Computed values

## PbLu$_{15}$W$_{7}$TcO$_{48}$ (P1, no. 1)
r2SCANh results
remark: the magnetic order is undecided
net magnetic moment μ: 0.03 μ_B/atom

## HfZrTiSi$_{4}$SbSe (Pmm2, no. 25)
r2SCAN results
calculated density: 6.43 g/cm^3
energy relative to competing phases: 73 meV atom⁻¹
cohesive energy of the solid: 5.20 eV/atom
DOS(E$_{F}$): 0.28 per eV per atom